Simulation summary

Within rev-vdW-DF2, an ordered monolayer of the alkyne C6H10 (R-C≡CH → RCC* + ½ H2, R = butyl) on bare Cu(111) substrate (5.21 molecules per nm², 2 per cell) is found to have a N_gauche in the tails of 0 per cell, a number of adsorbate–surface bonds averaged over the molecules of 4 per molecule and a mean d(C_mol–Cu_surf) of 2.11 angstrom.
An ordered monolayer of the phosphonic acid C11H25O4P (R-PO(OH)2 → RPO3H* + H*, R = 11-hydroxyundecyl, H* on a surface anion) on pristine m-HfO₂(-111) (4.58 molecules per nm², 2 per cell) was studied in rev-vdW-DF2 (remark: a proton has passed between the heads, so the equation gives their average form), where its N_gauche in the tails equals 0 per cell, its number of adsorbate–surface bonds averaged over the molecules equals 1.5 per molecule and its mean d(O_mol–Hf_surf) equals 2.16 angstrom.
An ordered monolayer of the phosphonic acid C12H27O3P (R-PO(OH)2 → RPO3H* + H*, R = dodecyl, H* on a surface anion) on pristine m-ZrO₂(-111) (2.25 molecules per nm², 1 per cell) was studied in rev-vdW-DF2 (remark: protons moved, so the layer isn't quite the equation's product), where its N_gauche in the tails equals 0 per cell, its number of adsorbate–surface bonds averaged over the molecules equals 3 per molecule and its mean d(O_mol–Zr_surf) equals 2.20 angstrom.
Within rev-vdW-DF2, an ordered monolayer of the carboxylic acid C9H18O2 (R-COOH → RCOO* + ½ H2, R = octyl) on unfunctionalized TiN(100) (4.48 molecules per nm², 2 per cell) is found to have a N_gauche in the tails of 0 per cell, a number of adsorbate–surface bonds averaged over the molecules of 2 per molecule and a mean d(O_mol–Ti_surf) of 2.07 angstrom.